DFT results

DFT-PBEsol predicts that CsTbS2 (space group P63/mmc) has a largest local magnetic moment (spin contribution) of 5.864 μB. PET-OMat-S+D3(BJ) (machine-learned potential) predicts that GaAl₃AsSb₃ (space group R3m) (-1.5% uniaxial strain along [1-100]) has a total energy per atom referenced to zero strain of 1.525 meV per atom and an applied uniaxial stress (σ > 0 for tension) of -1.191 GPa.